DFT results

At the PBEsol on rescaled r2SCAN geometries level, the W-O pair (W on Mo's site and interstitial O) in Mo in Im-3m (108-site supercell, 2.05 Å apart, sharing 2 host neighbours, O beside 3 Mo) (remark: not checked against measurements) shows a binding energy Eb (positive values indicate an attractive interaction) of -0.114 eV. At the DFT (r2SCAN) level, the Ir-C pair (Ir on Cu's site and interstitial C) in Cu in No. 225 (108-site supercell, 4.08 Å apart, sharing 1 host neighbour, C beside 6 Cu) (remark: not checked against measurements; may not be converged with the k-mesh) shows a binding energy Eb (positive values indicate an attractive interaction) of 0.009 eV. At the RPBE on rescaled r2SCAN geometries level, the F-S pair (F off-centre on a vacant Ru site and S on Ru's site) in Ru in No. 194 (96-site supercell) (remark: the same calculation in r2SCAN missed its lab check on indium's pairs in Cu and Ag; may include binding to the vacancy beside F; the two sharing one site, which wasn't tried, may be lower; the interaction reaches far, so further shells and periodic images may matter) shows a binding energy Eb in the most energetically favorable arrangement identified (positive values indicate attraction) of 1.332 eV. At the RPBE on rescaled r2SCAN geometries level, the C-O pair (C off-centre on a vacant Ni site and O off-centre on a vacant Ni site) in NiAl in No. 221 (CsCl type structure, 108-site supercell, 5.20 Å apart, on lattice sites 4.96 Å apart, sharing no host neighbours, C beside 1 Ni and 4 Al, O beside 4 Al and 1 Ni) (remark: not checked against measurements; the lone C has another site of nearly the same energy; may include binding to the vacancies beside the guests) shows a binding energy Eb (positive values indicate an attractive interaction) of 0.071 eV.